elementary step Al(Me-AMD)I* → AlI* + Me-AMD* over the Al–Ni-terminated (110) surface of NiAl, Me-amd: N,N'-dimethylacetamidinate by harmonic transition-state theory on optB88-vdW//rev-vdW-DF2 (remark: the same calculation in rev-vdW-DF2 missed its lab check on barriers; only an estimate, as no saddle converged) -> log10(kf/s⁻¹) at 200 °C 5.8, log10(kf/s⁻¹) at 300 °C 6.8, log10(kf/s⁻¹) at 400 °C 7.4, log10 of the reverse reaction rate per site in s⁻¹ at unit coverages and 300 °C 12.2
sinoite (disilicon dinitride oxide), point defect Cu(Si), charge +1, spin 2, about C1 symmetry, nucleus: Si with 1 O at 1.61 Å and 3 N at 1.71 to 1.74 Å, 3.19 Å from the atom with the most spin by PBEsol on HSE06 geometries -> spin density integrated over the atom's Voronoi cell 0.004 electrons
transition state of the gas-phase protolysis WH2Cp2 + HCOOH → WH(HCOO)Cp2 + H2, singlet-state reaction by ωB97X-D3(BJ) -> imaginary frequency magnitude 538 cm-1, r(W–H) for the extra bond linking the two reactants 2.43 Å, W-H Mayer bond order (extra bond between the reactants) 0.16, Hirshfeld charge of the first reactant fragment 0.54 e
isolated neutral Zn–As atom pair, lowest electronic state found, head-on collision, vs. center-of-mass energy by scalar-relativistic r2SCAN (remark: not checked against measurements) -> r_min(E = 1 eV) 1.892 Å, r_min(E = 3 eV) 1.728 Å, r_min(E = 10 eV) 1.501 Å, r_min(E = 30 eV) 1.262 Å, r_min(E = 100 eV) 1.004 Å, r_min(E = 300 eV) 0.797 Å